With WC, we obtain for the neutral point defect Vac$_{P}$ (site 8 of 8) in monoclinic Ta$_{3}$W$_{2}$Mo$_{3}$P$_{8}$ (space group Pm, #6) (simulation box of 32 atoms) a N(E) within ~0.4 eV of E$_{F}$ of 0.465 states/eV per atom.

Calculations on the (110) facet of cubic AgInBi (space group F$\bar{4}$3m, #216) (9.6 Å thick layer) with DFT (r2SCAN) yield an average nearest-neighbor distance ⟨d$_{NN}$⟩ of 2.914 Å, a slab thickness between the outermost nuclei of 7.274 Å and a minimum nearest-neighbour distance of 2.826 Å.

With hybrid DFT (HSE06), we obtain for the point defect Sr$_{Y}$ in tetragonal Mg$_{3}$La$_{4}$Y (space group P4/mmm, #123) (1-in-4 replacement) an energy of substitution of 0.4 eV.

Calculations on Zr2InN (space group P63/mmc) with DFT (LDA) yield a N(E) within ~0.4 eV of E$_{F}$ of 0.410 states/eV per atom.

With SevenNet-0 (machine-learned potential), we obtain for orthorhombic Sc$_{3}$RhGaAl$_{2}$Ge$_{2}$ (space group Amm2, #38) a bulk elastic modulus of 93 GPa.

Calculations on the point defect Ni$_{Au}$ in monoclinic CaMg$_{2}$Au$_{2}$ (space group P2/m, #10) (1-in-12 replacement) with r2SCAN+rVV10 yield an energy of substitution of 1.4 eV.

With r2SCAN+SOC, we obtain for the neutral point defect Vac$_{Ti}$ (site 3 of 3) in tetragonal Ti$_{3}$Nb$_{2}$CN$_{4}$ (space group I4mm, #107) (simulation box of 50 atoms) a N(E) within ~0.4 eV of E$_{F}$ of 0.367 states/eV per atom.

Calculations on the neutral point defect W$_{Nb}$ in trigonal NbW$_{2}$ (space group P$\bar{3}$m1, #164) (36-atom supercell, Nb-rich conditions) with SevenNet-l3i5 (machine-learned potential) yield a ΔE$_{f}$ of 0.4 eV.